{"compound": "Al3NAs2", "space_group": "I-4m2", "system": "biaxially strained by +4.5% in the (001) plane, cell otherwise fixed", "method": "evGW0@r²SCAN", "computed energy band gap [eV]": 1.39}
{"compound": "RuCoNiAl3", "space_group": "P4mm", "system": "biaxially strained by -1% in the (001) plane", "method": "PBEsol", "basal-plane resistivity due to electron-phonon scattering at 300 K [μΩ-cm]": 9.049, "c-axis resistivity due to electron-phonon scattering at 300 K [μΩ-cm]": 10.54, "e-ph coupling constant": 0.139, "electron mean free path λ (300 K) [nm]": 21.67}